Calculated properties

compound & system & functional & remark & mass-weighted atomic displacement on charge capture or emission, ΔQ (+1/0) [amu^½ Å] \\
\hline
vacant O site near the junction of SiO$_{2}$ with the (110) surface of Si & 4.3 Å into the amorphous SiO2 from interface 1, at a site bonded to 2 Si & HSE06 hybrid DFT & one site in one model; one charge is only metastable; this method missed its lab check; includes rebonding & 13.6 \\